First-principles data

Experimentally, Na2S (Fm-3m) has a formation enthalpy of -89.8 kcal/mol (291 K).
Q: What does PET-MAD (a learned potential that was trained on r²SCAN), at its own relaxed structure and not DFT's give for antifluorite Na2S (space group Fm-3m, no. 225)?
A: The formation energy is -1.28 eV per atom.